Simulation summary

Formula, Symmetry, Case, Method, Energy relative to the unstrained cell [meV/atom], "Uniaxial stress, positive in tension [GPa]"
ordered In0.125Ga0.875Se0.5S0.5, Cm, -2% [010] uniaxial strain, PET-OMAD-S+D3(BJ) (machine-learned potential), 2.630, -1.961